wurtzite AlN [P63mc], Ca on Al's site next to Hf on Al's site, charge -1, spin 1/2, about C1 symmetry, nucleus: Al with 4 N at 1.84 to 1.93 Å, 3.07 Å from the atom with the most spin / HSE06 hybrid DFT (remark: the isotropic part lacks core polarization) / ²⁷Al principal hyperfine constant A<sub>ii</sub> (smallest in magnitude) 8.32 MHz / intermediate-magnitude principal value of the ²⁷Al hyperfine tensor -11.0 MHz / principal ²⁷Al hyperfine coupling of largest magnitude -11.1 MHz
α-alumina, Al-site Co (CoAl), charge -1, spin 3/2, about C3 symmetry, nucleus: Al with 6 O at 1.89 to 1.93 Å, 2.7 Å from the atom with the most spin / HSE06 hybrid DFT (remark: the isotropic part lacks core polarization) / ²⁷Al principal hyperfine constant A<sub>ii</sub> (smallest in magnitude) -1.11 MHz / intermediate-magnitude principal value of the ²⁷Al hyperfine tensor -1.11 MHz / principal ²⁷Al hyperfine coupling of largest magnitude 1.71 MHz